With SevenNet-l3i5+D3(BJ) (machine-learned potential), we obtain for CSe2 [P42/mnm] (at 6 GPa) a volume per atom of 20.0 Å³/atom.
With DFT-PBEsol, we obtain for Rb2MgHgF6 [Fm-3m, cubic] (remark: without LO-TO splitting) a top zone-centre optical mode of 486 cm⁻¹.
Calculations on W2MoCo3 [Pmm2, orthorhombic] with r2SCAN+rVV10 yield a DOS near E_F (about ±0.2 eV) of 1.070 states/eV per atom.
Calculations on In3Al2P3Sb2 [Imm2, orthorhombic] (uniaxial strain ε = +0.5% along [100]) with GW (G₀W₀@HSE06) yield a calculated VBM–CBM gap of 1.31 eV.
Calculations on Ti8C2N3 [C2/m, monoclinic] (+1.5% (001) biaxial strain, out-of-plane dimension fixed) with DFT-PBEsol yield a calculated VBM–CBM gap of 0.00 eV.
With DFT-HSE06, we obtain for SrRuCuZn [R3m, rhombohedral] (remark: doubtful) a Fermi velocity averaged over the Fermi surface of 5.503 10⁵ m/s.
With DFT-PBEsol, we obtain for NaBa3Ta2O9 [P-3m1, trigonal] (applied [1-100]–[11-20] shear of +3.6%) a DOS near E_F (about ±0.4 eV) of 0.649 states/eV per atom, a strain energy of 3.445 meV per atom and a tangential stress of 2.144 GPa.
Calculations on Heusler TaCo2Al (-2% (110) biaxial strain) with DFT-PBEsol (remark: doubtful) yield a strain energy of 14.36 meV per atom.
With r2SCAN+D3(BJ), we obtain for ZrPt4Se8Te2 [P3m1, trigonal] a C33 of 29.79 GPa, a C44 of 21.87 GPa and a Hill-averaged Poisson ratio of 0.234.
With BEEF-vdW, we obtain for SrCaNI [R-3m, rhombohedral] a lowest zone-centre optic mode frequency (negative when imaginary) of 44.90 cm⁻¹.
Calculations on BaMg2AgSi [I4mm, tetragonal] with r2SCAN-L (remark: doubtful: the average over energy may be far from the value at the Fermi level itself, and can even change the other way) yield a DOS near E_F (about ±0.2 eV) of 0.441 states/eV per atom.
Calculations on Ga5N2P3 [R3m, rhombohedral] with PET-OMat-S (machine-learned potential) yield a volume per atom of 17.1 Å³/atom.